optB88-vdW//rev-vdW-DF2 gives SiF2 on the (100) surface of iridium (remark: the same calculation in rev-vdW-DF2 missed its lab check) an Ead (negative = bound) of -3.34 eV and a formation energy (gas-phase references: HF, SiH4, H2) of -4.53 eV.
r2SCAN+rVV10 predicts that GaMe3 adsorbed on GaN(10-10), with one OH on each top Ga and one H on each top N (coverage 1.01 per nm², intact) (remark: not checked against measurements) has an energy of adsorption, negative when adsorption is favorable of -1.05 eV.
r2SCAN+rVV10 gives GaEt3 adsorbed on bare hexagonal La2O3(0001) (associative (non-dissociative) adsorption at 0.83 nm⁻²) (remark: not checked against measurements) an energy of adsorption, negative when adsorption is favorable of -1.82 eV.
rev-vdW-DF2 predicts that N2O on O-precovered Rh(111) (9.9 O/nm²) (supercell area of 1.01 nm²) (remark: this method missed its lab check on clean surfaces; the search may have missed a lower arrangement of the layer) has an Ead (negative = bound) of -0.22 eV.